Crystal & Space group & measured & Method & Remark & Magnetic moment [μ_B/atom] \\
\hline
B2As & Fddd & - & r2SCAN+rVV10 & - & 0.00 \\
Gd$_{2}$Mn$_{2}$O$_{7}$ & Cmc2$_{1}$ & - & r2SCAN+U & the magnetic order is undecided & 1.82 \\
LaV$_{3}$O$_{6}$ & C222$_{1}$ & - & r2SCAN+U & - & 0.00 \\
LaCu$_{2}$InO$_{5}$ & P$\bar{1}$ & - & r²SCAN & - & 0.04 \\
ZrV$_{2}$O$_{6}$ & Pca2$_{1}$ & - & r2SCAN+U & the magnetic order is undecided & 0.22 \\
BaCaCl$_{4}$F$_{16}$ & I$\bar{4}$ & - & r2SCAN+rVV10 & - & 0.00 \\
tetragonal CuRh$_{2}$O$_{4}$ & - & - & r2SCAN+U & - & 0.14 \\
AlTi$_{3}$S$_{6}$ & P$\bar{1}$ & - & r²SCAN & - & 0.00 \\
MnSc$_{2}$HfSe$_{6}$ & P$\bar{3}$1c & - & r2SCAN+rVV10 & - & 0.00 \\
CuPtMo$_{2}$S$_{6}$ & Pnma & - & r2SCAN+rVV10 & - & 0.00 \\
TaVB$_{2}$C & P3m1 & - & r²SCAN & - & 0.00 \\
CaBi$_{2}$O$_{4}$ & C2/m & - & r2SCAN+rVV10 & - & 0.00 \\
ZnAl3O5 & P-1 & - & r²SCAN & - & 0.00 \\
La$_{3}$Rh$_{2}$Pt & Cmcm & - & r²SCAN & - & 0.00 \\
Ga$_{8}$O$_{5}$(BO$_{4}$)(BO$_{3}$)$_{3}$ & Cm & - & r2SCAN+rVV10 & - & 0.00 \\
MoAu3P2 & P3 & - & r2SCAN+rVV10 & - & 0.00 \\
SbTeS & C2/m & - & optB86b-vdW & - & 0.00 \\
NiPd2Cu5 & I4/mmm & - & r²SCAN & the magnetic order is undecided & 0.00 \\
YB$_{3}$O$_{6}$ (yttrium metaborate) & Ibam & - & r²SCAN & - & 0.00 \\
La2NbO4 & I4/m & - & r2SCAN+rVV10 & - & 0.00 \\
KBa$_{2}$BiFe$_{4}$O$_{10}$ & P6$_{3}$mc & - & r²SCAN & - & 0.00 \\
Co$_{6}$Ga & R$\bar{3}$ & - & r²SCAN & - & 1.47 \\
1T-titanium(IV) sulfide & P$\bar{3}$m1 & - & rev-vdW-DF2 & - & 0.00 \\
GeSb$_{2}$Se$_{6}$ & C2/c & - & r2SCAN+rVV10 & - & 0.00 \\
WMn$_{4}$B$_{2}$ & Cmmm & - & r²SCAN & the magnetic order is undecided & 0.00 \\
rhombohedral BFO & - & BiFeO3 (perovskite): saturation moment per atom = 0.01 μB (in a saturating field, 5 K, weak ferromagnetism of canted antiferromagnet, epitaxial film, SQUID magnetometry) & HSE & - & 0.00 \\
Mg$_{3}$NTe$_{2}$ & Pmm2 & - & r2SCAN+rVV10 & - & 0.00 \\
Ca$_{2}$Si (dicalcium silicide) & P4/nmm & - & r²SCAN & - & 0.00 \\
NbMnGe & P$\bar{6}$2m & - & r²SCAN & - & 0.00 \\
SrMg3In & I4/mmm & - & r²SCAN & - & 0.00 \\
ThMnAlGe & Cmcm & - & r²SCAN & - & 0.00 \\
Fe$_{5}$Ni$_{5}$Si$_{6}$ & Amm2 & - & GGA-PBEsol & - & 0.00 \\